DFT results

NbFeAs (P6̄2m, No. 189); GGA-PBEsol (remark: not the ground state); net magnetic moment 0.16 μB per atom
BaSrFe₂O₆ (P4/mmm, No. 123), spiral magnetic structure, 120° turn angle; GGA-PBEsol (remark: doubtful); net magnetic moment 0.00 μB per atom
Mn3Sn2 (Pnma); BLYP; net magnetic moment 1.33 μB per atom
scheelite-type ErAsO₄; GGA-PBEsol; net magnetic moment 0.50 μB per atom
Fe₄IrPdGe₂ (P4̄m2, No. 115); GGA-PBEsol; net magnetic moment 1.16 μB per atom
Mo₂Ru₇Co₃ (Pm, No. 6), under +2.25% shear between [100] and [010]; r²SCAN; net magnetic moment 0.26 μB per atom
Ba₃FeSn₂O₉ (P3̄m1, No. 164), uniaxially strained by -0.8% along [112̄0]; HSE06; net magnetic moment 0.27 μB per atom
Cs2FeBrF6 (I4/mmm), spins ferromagnetic; r²SCAN; net magnetic moment 0.50 μB per atom
Ti2ZrMoSe8 (C2/m), -1.5% biaxial strain in the (100) plane; HISS; net magnetic moment 0.20 μB per atom
Fe₄CoPdMn₂ (I4/mmm, No. 139); GGA-PBEsol (remark: doubtful); net magnetic moment 0.72 μB per atom
Co5Ni3 (Cmmm); SCAN+rVV10 (remark: doubtful: the run may have ended in a false, metastable or unconverged electronic or spin state); net magnetic moment 1.40 μB per atom
Li3GdSb2 (P-3m1); PBEsol+SOC; net magnetic moment 1.15 μB per atom